Simulation summary

| formula | case | theory | remark | barrier for the forward reaction [eV] | reverse activation energy [eV] | reaction energy (negative = exothermic) [eV] |
|---|---|---|---|---|---|---|
| a regular Si-N bond near the interface of nitrided SiO2 on 4H-SiC(11-20) | 0.8 Å into the 4H-SiC from interface 1, total charge 0, reaction: Si-N + H2 → Si-H + H-N | HISS | one path at one site in one model; not checked against measurements | 2.14 | 1.17 | 0.97 |